Within LAK on r2SCAN geometries, an O atom (bonded to 2 In and 1 Zn; 2.97 Å from the defect) at an O vacancy (charge +2; the missing O was bonded to 1 In, 2 Ga and 1 Zn; nearest metals Ga at 1.9 Å, Ga at 2.0 Å, Zn at 2.1 Å, In at 2.5 Å and Zn at 3.7 Å) in low-density non-crystalline InGaZnO4 (mass density 5.24 g/cm³) (remark: such values missed their lab check; a learned potential made the glass; includes a lasting rearrangement of the glass) is found to have a NQCC C_Q for ¹⁷O of 3.84 MHz.